DFT results

Crystal, Case, Theory, Remark, Bulk energy of the parent phase with respect to monoclinic P21/c bulk [meV per cation]
free-standing (111) slab of polar orthorhombic (Pca21) Hf0.5Zr0.5O2 with 5 cation layers, "polar along c, Hf and Zr ordered in alternate layers, after adsorption of 5 H2O on each face of the 45 Å² cell", r2SCAN+rVV10, not checked against measurements, 38.7
a free-standing (112) film of 8 cation layers cut from tetragonal (P42/nmc) HfO2, "indexed on a 3.6 × 3.6 × 5.2 Å cell, with 1 × (O replaced by NH) on each face per 36 Å² cell", one-shot HSE06 on r2SCAN+rVV10 orbitals and geometries, not checked against measurements, 155.5
a free-standing (111) film of 5 cation layers cut from cubic P-43m ZrO2, with 2 H2O taken up on each face per 45 Å² cell, PBEsol on r2SCAN+rVV10 geometries, not checked against measurements, 100.1